Calculated properties

With HISS, we obtain for hydrogen interstitial defect in amorphous In-Ga-Zn oxide of metal composition In:Ga:Zn = 1:1:2 (realization no. 1 of the 162-atom cell, electron chemical potential at the CBM, atomic reference ½H$_{2}$) (remark: a learned potential made the glass; the activation energy is too high, to judge by measurements) a lowest formation energy plus long-range migration barrier (charge +1) of 0.70 eV. With HSE06 (relaxed in HSE06), we obtain for hydrogen interstitial defect in amorphous In-Ga-Zn oxide of metal composition In:Ga:Zn = 2:1:1 (realization no. 8 of the 171-atom cell, electron chemical potential at the CBM, atomic reference ½H$_{2}$) (remark: a learned potential made the glass; the activation energy is too high, to judge by measurements) a lowest formation energy plus long-range migration barrier (charge +1) of 0.16 eV. With HSE06 (relaxed in HSE06), we obtain for missing oxygen atom in a low-density amorphous InGaZnO$_{4}$ network of 4.75 g/cm³ (realization no. 8 of the 168-atom cell, electron chemical potential at the CBM, atomic reference ½O$_{2}$) (remark: a learned potential made the glass; not checked against measurements; corrected for the glass's own relaxation; a lower path may be missing) a lowest formation energy plus long-range migration barrier (charge +2) of 4.30 eV. Calculations on hydrogen interstitial defect in a-In-Ga-O, In/Ga = 3/1 (realization no. 7 of the 180-atom cell, electron chemical potential at the CBM, atomic reference ½H$_{2}$) with HSE06 hybrid DFT (remark: a learned potential made the glass; the activation energy is too high, to judge by measurements) yield a lowest formation energy plus long-range migration barrier (charge +1) of -0.01 eV. Calculations on O-vacancy defect in a-In-Ga-Zn-O of metal composition In:Ga:Zn = 2:1:3 (atomic) (realization no. 2 of the 162-atom cell, electron chemical potential at the CBM, atomic reference ½O$_{2}$) with HSE06 hybrid DFT (remark: a learned potential made the glass; not checked against measurements; corrected for the glass's own relaxation) yield a lowest formation energy plus long-range migration barrier (charge +2) of 2.70 eV. Calculations on hydrogen interstitial defect in amorphous In-Ga-Zn oxide of metal composition In:Ga:Zn = 1:3:2 (realization no. 8 of the 168-atom cell, electron chemical potential at the CBM, atomic reference ½H$_{2}$) with HSE06 (relaxed in HSE06) (remark: a learned potential made the glass; the activation energy is too high, to judge by measurements) yield a lowest formation energy plus long-range migration barrier (charge +1) of 0.57 eV. With HSE06 hybrid DFT, we obtain for hydrogen interstitial defect in a-Ga-Zn-O, Ga/Zn = 1/1 (realization no. 8 of the 162-atom cell, electron chemical potential at the CBM, atomic reference ½H$_{2}$) (remark: a learned potential made the glass; the activation energy is too high, to judge by measurements) a lowest formation energy plus long-range migration barrier (charge +1) of 0.70 eV. Calculations on hydrogen interstitial defect in a-In-Ga-O, In/Ga = 1/2 (realization no. 4 of the 180-atom cell, electron chemical potential at the CBM, atomic reference ½H$_{2}$) with HISS (remark: a learned potential made the glass; the activation energy is too high, to judge by measurements) yield a lowest formation energy plus long-range migration barrier (charge +1) of 0.85 eV. Calculations on interstitial H in amorphous In-Ga-Zn oxide (In:Ga:Zn = 1:1:4) (mean over samples, Fermi level at the conduction band minimum, against ½H2) with r2SCAN meta-GGA (remark: a learned potential made the glass; the activation energy is too high, to judge by measurements) yield a lowest formation energy plus long-range migration barrier (charge +1) of 0.07 eV. With DD-PBE0, we obtain for oxygen vacancy (V_O) in amorphous gallium zinc oxide with Ga:Zn = 1:2 (realization no. 6 of the 156-atom cell, electron chemical potential at the CBM, atomic reference ½O$_{2}$) (remark: a learned potential made the glass; not checked against measurements) a lowest formation energy plus long-range migration barrier (charge +2) of 5.84 eV. Calculations on oxygen vacancy (V_O) in amorphous indium zinc oxide with In:Zn = 1:2 (realization no. 3 of the 156-atom cell, electron chemical potential at the CBM, atomic reference ½O$_{2}$) with HISS (remark: a learned potential made the glass; not checked against measurements) yield a lowest formation energy plus long-range migration barrier (charge +2) of 3.72 eV. With HISS, we obtain for O-vacancy defect in a-In-Ga-Zn-O of metal composition In:Ga:Zn = 2:1:2 (atomic) (realization no. 4 of the 161-atom cell, electron chemical potential at the CBM, atomic reference ½O$_{2}$) (remark: a learned potential made the glass; not checked against measurements; corrected for the glass's own relaxation) a lowest formation energy plus long-range migration barrier (charge +2) of 4.19 eV.